According to r2SCAN+rVV10, a t-ZrO<sub>2</sub> (101) slab in vacuum (P42/nmc, 5 cation layers) (indices for (a, b, c) = (3.6, 3.6, 5.2) Å, substitutional NH on O sites, 4 per 45 Å² on each side) (remark: not checked against measurements; sensitive to the arrangement of H) has a mean bond length of N bound to 4 cations (at the face with the higher vacuum level) of 2.13 Å, a mean Bader charge of N bound to 4 cations (at the face with the higher vacuum level) of -1.66 e, a mean bond length of NH2 bound to 2 cations (at the face with the higher vacuum level) of 2.34 Å, a mean Bader charge of NH2 bound to 2 cations (at the face with the higher vacuum level) of -0.66 e, a mean bond length of O bound to 3 cations (at the face with the higher vacuum level) of 2.16 Å and a mean Bader charge of O bound to 3 cations (at the face with the higher vacuum level) of -1.35 e.